## amorphous InGaZnO4 generated with a cooling rate of 3 K/ps, O atom (bonded to 1 Ga and 3 Zn at 1.95 to 2.02 Å), quenched, defect-free, sample ID 4
r2SCAN results
remark: such values missed their lab check; a learned potential made the glass; the sign means little, as η is near 1
C_Q(¹⁷O): -2.18 MHz
EFG asymmetry parameter η: 0.99